Calculated properties

[SevenNet-0 (machine-learned potential)] Pd6AlIn (Fm-3m, no. 225): Hill shear modulus = 39.95 GPa, E_Hill = 110.6 GPa, C11 = 191.7 GPa, C12 = 143.8 GPa, C44 = 56.26 GPa, Poisson's ratio (Voigt–Reuss–Hill average) = 0.385
[HISS+SOC] Pd6Sn2Si, (10-10) slab, about 12 Å thick (on the ordered crystal's own axes), with Ni for the outermost Pd: D(E) averaged from about 0.2 eV below to about 0.2 eV above E_F = 0.224 states/eV per atom
[DFT (PBEsol)] BaPdIn (C2/m), (001) surface, 22.8 Å film: D(E) averaged from about 0.2 eV below to about 0.2 eV above E_F = 0.666 states/eV per atom
[HISS] Pt3Se4Te2, Pt-site vanadium (next to 3 Se and 3 Te) in a sheet, 1 in 9: total spin magnetic moment of the cell = 1 μB, highest spin magnetic moment among all atomic sites = 1.982 μB
[HSE06 hybrid DFT] CaGa2As2O7 (R32) (remark: doubtful): hole eff. mass (directional harmonic avg.) = 1.950 m₀
[HSE12] BaYPt2 (1 1 0) surface (P4/mmm, no. 123), 7.5 Å film (remark: doubtful: it includes the strain energy of another functional's geometry): E_surf = 0.71 J m-2
[HSE06 hybrid DFT] Hf5In2, (100) slab, about 13 Å thick ({211} on the underlying cubic axes), with Zr for the outermost Hf: D(E) averaged from about 0.2 eV below to about 0.2 eV above E_F = 0.806 states/eV per atom
[HSE06 hybrid DFT] CsCrVCl6 (P312, no. 149), neutral Li at an interstitial site, 27-atom cell: calculated gap between the highest occupied and lowest unoccupied levels = 1.796 eV, total spin magnetic moment of the cell = 19 μB, highest spin magnetic moment among all atomic sites = 3.056 μB
[HSE06 hybrid DFT] Nb2Si (1 0 1) surface (I4/mcm, no. 140), 7.8 Å film: D(E) averaged from about 0.2 eV below to about 0.2 eV above E_F = 0.592 states/eV per atom
[r2SCAN meta-GGA] Ti3Mo5 (0 1 0) surface (C2/m, no. 12), 9.0 Å film: workfunction = 4.58 eV
[HISS] Hf2ZrNbS8 (Pm, no. 6): D(E) averaged from about 0.4 eV below to about 0.4 eV above E_F = 0.213 states/eV per atom
[HISS+SOC] CuIn2Sb2 (P21/c), (001) surface, 5.6 Å film (remark: doubtful): D(E) averaged from about 0.2 eV below to about 0.2 eV above E_F = 0.205 states/eV per atom
[PET-OMAD-S (machine-learned potential)] HfTi4C2N3 (C2/m, no. 12): average volume per atom = 10.0 Å³ per atom
[r2SCAN+D3(BJ)] CaMgP2Te6 (R3, no. 146): electron effective mass = 0.70 m₀
[r2SCAN meta-GGA] TiNi2Ga (P4/mmm), (110) surface, 8.5 Å film: ⟨d_NN⟩ = 2.453 Å, film thickness t from the outermost nuclear positions = 6.736 Å, minimum distance between any two atoms = 2.409 Å
[SevenNet-0 (machine-learned potential)] Ca2Co2BC (Imma, no. 74): Hill shear modulus = 23.27 GPa, E_Hill = 60.04 GPa, largest normal-mode wavenumber at the simulation cell's Brillouin-zone center = 582.2 cm^-1, ΔE_mix vs. P4/nmm CaCoC and P4/nmm CaCoB = -4.222 meV per atom, Poisson's ratio (Voigt–Reuss–Hill average) = 0.290, polycrystalline longitudinal elastic wave velocity v_l = 4.697 km/s
[HSE06 hybrid DFT] Mg2SnSiP4 (1 0 0) surface (I-4, no. 82), 11.6 Å film: ionization potential (IP) = 5.35 eV
[r2SCAN meta-GGA] RhIn2S4 (Imma), neutral In vacancy (4-fold site), 28-atom cell: D(E) averaged from about 0.4 eV below to about 0.4 eV above E_F = 0.140 states/eV per atom
[r2SCAN meta-GGA] Co (1 1 1) surface (Fm-3m, no. 225), 10.0 Å film: calculated energy band gap = 0.00 eV; vs experiment: bulk Co (A1, Fm-3m): band gap = 0 eV (metallic, no gap)
[MACE-MPA-0 (machine-learned potential)] TaMo2WSe8 (Pmm2) (remark: doubtful: it includes the strain energy of another functional's geometry): E_f = -0.66 eV/atom
[DFT (PBEsol)] MgSc2Ir, (110) slab, about 9 Å thick (on the ordered crystal's own axes): D(E) averaged from about 0.2 eV below to about 0.2 eV above E_F = 0.780 states/eV per atom
[r2SCAN meta-GGA] Ac2VAlO6 (Fm-3m, no. 225), Al-site Cd, 1 in 4 (remark: doubtful: the run may have ended in a false, metastable or unconverged electronic or spin state): D(E) averaged from about 0.4 eV below to about 0.4 eV above E_F = 0.282 states/eV per atom, spin polarization near the Fermi level = 100 %
[r2SCAN meta-GGA] UN (Fm-3m) (remark: doubtful): incompressibility = 198 GPa; vs experiment: bulk modulus = 203 GPa
[PBEsol+SOC] Co3Ni2Cu5 (P3m1, no. 156): D(E) averaged from about 0.4 eV below to about 0.4 eV above E_F = 0.768 states/eV per atom, highest spin magnetic moment among all atomic sites = 1.695 μB, largest single-atom μ_orb (magnitude) = 0.077 μB
[HSE06 hybrid DFT] YSc2Al6 (P6/mmm), (10-10) surface, 6.7 Å film (remark: doubtful: it includes the strain energy of another functional's geometry): E_surf = 1.35 J m-2
[BLYP] WSi2C3 (0 1 0) surface (Imm2, no. 44), 19.1 Å film: workfunction = 4.96 eV
[HSE06 hybrid DFT] Sn4GeSe5 (1 0 0) surface (I4, no. 79), 13.9 Å film: electron affinity χ = 3.77 eV
[DFT (PBEsol)] Rb2NaMnF6 (I4/mmm), (100) surface, 11.7 Å film: E_surf = 0.38 J m-2
[r2SCAN+rVV10] CaOBr, Br-site Se in a sheet, 1 in 8: substitutional energy = 2.98 eV
[HSE06+D3] CaPS3 (R-3, no. 148), 2D form, 3 layers: energy of cleavage = 0.19 J m-2
[SevenNet-l3i5 (machine-learned potential)] Sr8PtBi5 (I-4, no. 82), neutral Pt interstitial, 28-atom cell, from the pure elements: formation energy E_f = -0.48 eV
[MACE-MPA-0 (machine-learned potential)] Ag2In5Sn (Cm, no. 8): E_f = 0.03 eV/atom